Within PBEsol, the strontium lanthanum ruthenium oxide Sr2LaRuO6 [P-1] is found to have a heat of formation of -2.45 eV atom⁻¹.
the lanthanum iron aluminum oxide La2FeAlO6 [P4/mmm] was studied in WC (remark: doubtful: it includes the strain energy of another functional's geometry), where its heat of formation equals -2.88 eV atom⁻¹.
Within HSE06, AlIn5P4Sb2 [P3m1] is found to have a heat of formation of -0.27 eV atom⁻¹.
the hafnium molybdenum platinum sulfide HfMoPtS6 [Cm] was studied in r²SCAN+rVV10, where its heat of formation equals -0.96 eV atom⁻¹.